According to DFT-r2SCAN, Ca<sub>3</sub>Pd<sub>2</sub>Pt in P4/mmm has an elastic stiffness C11 of 93.6 GPa, an elastic stiffness C12 of 53.5 GPa, an elastic stiffness C13 of 53.3 GPa, an elastic stiffness C33 of 91.8 GPa, an elastic stiffness C44 of 30.2 GPa and an elastic stiffness C66 of 31.0 GPa.
At the r²SCAN+rVV10 level, ScGeTe<sub>3</sub> in P2<sub>1</sub>/m shows an elastic stiffness C11 of 68.2 GPa, an elastic stiffness C12 of 15.9 GPa, an elastic stiffness C13 of 21.1 GPa, an elastic stiffness C22 of 72.0 GPa, an elastic stiffness C23 of 18.9 GPa and an elastic stiffness C33 of 35.8 GPa.